{"compound": "SiH3SiH2SiH2 adsorbed on Si-terminated tetragonal MoSi2(112) precovered with 14.5 F per nm²", "system": "1.24 nm² cell", "method": "optB88-vdW//rev-vdW-DF2", "remark": "the same calculation in rev-vdW-DF2 missed its lab check on clean surfaces; the surface itself rearranges; the layer rearranges into a higher form than its reference, and a lower one may exist; the layer has a lower arrangement that the search missed; may include a further rebuilding of the surface", "formation energy referenced to gas-phase SiH4 and H2 [eV]": -0.12, "adsorption energy relative to that on the clean surface (positive = destabilized) [eV]": 0.94}
{"compound": "CH3CH2O adsorbed on Ir(111) precovered with 1.9 hfac per nm²", "system": "1.61 nm² cell, hfac: hexafluoroacetylacetonate", "method": "r2SCAN+rVV10//rev-vdW-DF2", "remark": "the same calculation in rev-vdW-DF2 missed its lab check on clean surfaces", "formation energy w.r.t. CH4(g) + H2O(g) + H2(g) [eV]": 1.55}
{"compound": "H* on Si-terminated PtSi(011) (b < a < c) pre-covered with 5.1 F nm⁻²", "system": "1.58 nm² cell", "method": "RPBE//rev-vdW-DF2", "remark": "the same calculation in rev-vdW-DF2 missed its lab check on clean surfaces", "reaction energy of formation from gaseous H2 [eV]": 0.22, "adsorption energy relative to that on the clean surface (positive = destabilized) [eV]": 0.81}
{"compound": "Al(C2H5)2/NiAl(100) (Al-terminated)", "method": "rev-vdW-DF2", "remark": "this method missed its lab check", "formation energy referenced to solid Al and gas-phase CH4 and H2 [eV]": 1.42}
{"compound": "adsorbed CH3N(CH3)CH2CH2N(CH2)CH2 on Co/Si-terminated CoSi2(110)", "method": "r2SCAN+rVV10//rev-vdW-DF2", "remark": "the same calculation in rev-vdW-DF2 missed its lab check", "formation energy w.r.t. CH4(g) + NH3(g) + H2(g) [eV]": 5.41}
{"compound": "H interstitial in an amorphous In-Ge mixed oxide (In:Ge = 5:1 by moles of metal)", "system": "mean over sites, Fermi level at the conduction band minimum, against ½H2", "method": "r2SCAN meta-GGA", "remark": "a learned potential made the glass; not checked against measurements; some of its traps are shallow in r2SCAN, and may ionise in a larger cell", "formation energy in charge state -1 [eV]": 0.88}
{"compound": "H adatom on Mo(321) at an ethylbenzene precoverage of 1.8×10¹⁴ cm⁻²", "system": "1.67 nm² cell, PhEt: ethylbenzene", "method": "r2SCAN+rVV10//rev-vdW-DF2", "remark": "the same calculation in rev-vdW-DF2 missed its lab check on clean surfaces", "reaction energy of formation from gaseous H2 [eV]": -0.87}
{"compound": "F_O in amorphous In-Ga-Zn-O (In:Ga:Zn = 1:1:2)", "system": "at an O site originally bonded to Zn at 1.93 Å, Zn at 2.01 Å, In at 2.08 Å, Zn at 2.11 Å, Fermi level at the conduction band minimum, against ½F2 and ½O2", "method": "HSE06 (relaxed in HSE06)", "remark": "a learned potential made the glass; not checked against measurements; one site in one model; includes a lasting rearrangement of the glass", "formation energy in charge state +1 [eV]": -0.95}
{"compound": "CH3CH(CH3)NCH* on NiSi(010) (Ni/Si termination, cell with b < a < c)", "method": "optB88-vdW//rev-vdW-DF2", "remark": "the same calculation in rev-vdW-DF2 missed its lab check", "formation energy w.r.t. CH4(g) + NH3(g) + H2(g) [eV]": 2.22}
{"compound": "near-interface V_O, amorphous Al2O3 on 1L WSe2", "system": "4.3 Å into the amorphous Al2O3 from interface 2, at a site bonded to 3 Al, Fermi level at the VBM of monolayer WSe2, against O2 molecules", "method": "HSE06+D3(BJ)", "remark": "one site in one model; not checked against measurements", "defect formation energy in charge state +1 [eV]": 5.01, "defect formation energy in charge state 0 [eV]": 6.27}
{"compound": "Zr(cyclo[C(CH3)CHCCHCH])(CH3O)(MeCp)(CH3) adsorbed on Al-terminated D023-ZrAl3(110)", "method": "RPBE//rev-vdW-DF2", "remark": "the same calculation in rev-vdW-DF2 missed its lab check", "reaction energy to form it from solid zirconium and gaseous CH4, H2O and H2 [eV]": 13.65}
{"compound": "OH adsorbed on Rh(211) precovered with 1.7 (MeCp) per nm²", "system": "1.78 nm² cell", "method": "r2SCAN+rVV10//rev-vdW-DF2", "remark": "the same calculation in rev-vdW-DF2 missed its lab check on clean surfaces; the layer has a lower arrangement that the search missed; the slab's lower magnetic state isn't used", "formation energy referenced to gas-phase H2O and H2 [eV]": -0.74}